First-principles data

amorphous InGaZnO4 of low density (5.53 g/cm³), O atom (bonded to 1 Ga and 3 Zn; 3.64 Å from the defect) at an O vacancy (charge 0; the missing O was bonded to 1 Ga and 2 Zn; nearest metals Zn at 1.7 Å, Ga at 1.9 Å, Zn at 2.5 Å, Zn at 3.3 Å and Ga at 3.8 Å) | r2SCAN meta-GGA (remark: not checked against measurements; a learned potential made the glass; it may ionize in a larger cell; with the core hole its sign may differ) | ΔE_B(O 1s, initial state) with respect to the pristine-film O average: 0.42 eV | ΔE_B(O 1s, initial state) with respect to the same site in the defect-free cell: -0.08 eV